cubic La2IrPd in Fm-3m, substitutional Mn on the Ir site, 1 of 8 replaced by PBEsol+DMFT -> largest lasting moment of a d shell in the paramagnet 3.789 μB, largest instantaneous moment of a d shell 3.875 μB
cubic HfCrRuAl in F-43m, (110) face, film thickness 11.0 Å by r2SCAN meta-GGA -> work function 4.45 eV
SnPt3S8 in P2/m by GW (G0W0 from r²SCAN) -> calculated smallest direct gap 2.134 eV
Sr4O3F2 in C2/m, (001) surface, 15.3 Å film by HSE06 hybrid DFT -> ionization potential 5.50 eV